orthorhombic Cu2S3Si [Cmc21], gap: HSE06, wavelength: 589, thickness: 500 by an independent-particle absorption spectrum (r2SCAN, shifted to HSE06's gap) => theoretical height of the onset of absorption above the band gap 0.51 eV, refractive index at 589 nm 2.83, birefringence at 589 nm 0.127
Cu16Cd7ZnSi8S32 [Cm], gap: HSE06, wavelength: 589, thickness: 500 by an independent-particle absorption spectrum (r2SCAN, shifted to HSE06's gap) => theoretical height of the onset of absorption above the band gap 0.20 eV, refractive index at 589 nm 2.60, birefringence at 589 nm 0.063